Formula  Symmetry  Case  Theory  Calculated bandgap energy [eV]  lab value
NaRhTe2  R-3m  -  evGW0@PBEsol  1.04  -
Na2Pt  Fm-3m  -  PBE0  1.63  -
Ba4Y3LuO10  Cm  -  HSE06  4.16  -
AlAsO4  I41/amd, tetragonal  -  MS0  3.26  -
PtS2SnTe2  P3m1, trigonal  +2% biaxial strain in the (0001) plane  r2SCAN+D3(BJ)  0.00  -
AuPd2  I4/mmm, tetragonal  -  OFR2  0.00  -
Al3Cu2ScZnZr2  Amm2, orthorhombic  -  r2SCAN+D3(BJ)  0.00  -
Au2Bi2O2SSe  P4mm  -  r2SCAN  0.36  -
AsBiSe  C2/m, monoclinic  at 1 GPa  HSE06+D3(BJ)  0.00  -
LiN2Ta  I-42d, tetragonal  -  LDA  1.91  -
O4TeZn  P2/c, monoclinic  -  RS-DDH  3.46  -
BN  F-43m  +2% uniaxial strain along [001], other dimensions held  ωB97X  10.98  unstrained BN (zincblende, F-43m): band gap = 6.4 eV (300 K)
CuNiSn4  P4/mmm, tetragonal  +3.6% shear strain between [110] and [001]  HSE06  0.00  -
CdHgS4SnZn  Pm, monoclinic  -  PBEsol  1.41  -
LuNbSe4  P2/c  -  DD-r2SCANH  0.84  -
BaSrLaTaO6  Cm  -  RS-DDH  5.87  -